DFT results

Task: estimate the PBEsol result for the band of the skeletal bend at CH bonded to two C and Hf (the lower in wavenumber of 2 such; 4 modes per cell) at the reacting site after the step O-H* + HfCp2Me2 → O-Hf(C5H5)2Me* + CH4 on α-cristobalite SiO₂(101) slab bearing 4.9 single silanols (≡Si-OH) per square nanometer of surface (1.6 nm² supercell) (remark: not checked against measurements; the product may have lower forms).
Answer: infrared intensity (per cell, field normal to the surface) 0.7 km/mol

Task: estimate the PBEsol result for the band of the antisymmetric deformation of SiH3 bonded to Si (2 modes per cell) at the reacting site after the step SiH3CH3(g) → SiH3* + CH3* (at two bonded surface atoms (bare Si and bare Si)) on otherwise H-terminated Si(110) (1.3 nm² supercell) (remark: not checked against measurements; the product may have lower forms; rough, from few k-points).
Answer: infrared intensity (per cell, summed over both in-plane directions) 170 km/mol

Q: What does PBEsol give for the band of the symmetric N-H stretch of weakly hydrogen-bonded NH2 bonded to Si (one mode per cell) at the reacting site after the step N-H* + Si(nPr)(OMe)3 → N-Si(nPr)(OMe)2* + MeOH on β-Si₃N₄(0001) surface terminated with 6.0 NH₂ and 6.0 NH per nm² (1.5 nm² supercell) (remark: not checked against measurements; the product may have lower forms; rough, from few k-points)?
A: The infrared intensity (per cell, summed over both in-plane directions) is 70 km/mol.